DFT results

Compound & System & Functional & Remark & Energy barrier [eV] & Reverse activation barrier measured from the adsorbed final state [eV] & Overall kinetic barrier for reaction and desorption (largest cumulative climb between any state and a later one) [eV] \\
\hline
hydroxylated monoclinic HfO2(-111), with 2.3 terminal OH and 2.3 bridging OH per nm² & reaction O-H* + (O)2Hf(C5H5)(NMe2)* → (O)3Hf(C5H5)* + HNMe2 (later ligand exchange; following O-H* + HfCp(NMe2)3 → O-Hf(C5H5)(NMe2)2* + HNMe2 and then O-H* + O-Hf(C5H5)(NMe2)2* → (O)2Hf(C5H5)(NMe2)* + HNMe2; the grafted Hf is bonded to three O of the surface), 1.31 nm² cell & rev-vdW-DF2//r²SCAN+rVV10 & r2SCAN+rVV10 missed its lab check on barriers & 1.31 & 1.28 & 1.31 \\